[DFT-r2SCAN] SnCsBrI₂ perovskite (No. 123), -0.75% biaxial strain in the (001) plane: strain normal to the (001) plane = 0.226 %
[DFT-r2SCAN] BaPbHf2O6 (P4/mmm), -0.8% biaxial strain in the (001) plane: strain normal to the (001) plane = 0.435 %